Calculated properties

With r2SCAN-D4//ωB97X-D3(BJ), we obtain for the gas-phase addition Ta((CH3)3CN)(N(CH3)2)3 + SiH2Cl2 → Ta(SiH2ClNC(CH3)3)(N(CH3)2)3Cl (remark: not checked against measurements) a molar reaction enthalpy ΔrH at T = 298 K of -108.2 kJ/mol. Calculations on the gas-phase insertion pathway from SiF4 + SiHCl to SiHClFSiF3 with r2SCAN-D4//ωB97X-D3(BJ) yield a molar reaction enthalpy ΔrH at T = 298 K of -172.3 kJ/mol. With PBE0-D3(BJ)//ωB97X-D3(BJ), we obtain for ScBr3 + CH3CH2OH → Sc(CH3CH2O)Br2 + HBr (gas-phase protonolysis) (remark: the same calculation in ωB97M-V missed its lab check on transition metals' reaction enthalpies) a molar reaction enthalpy ΔrH at T = 298 K of 10.1 kJ/mol. With r2SCAN-D4//ωB97X-D3(BJ), we obtain for the homogeneous gas reaction in which NbH3Cl2 and BH3 swap ligands to yield NbH4Cl and BH2Cl (remark: not checked against measurements) a molar reaction enthalpy ΔrH at T = 298 K of 115.0 kJ/mol.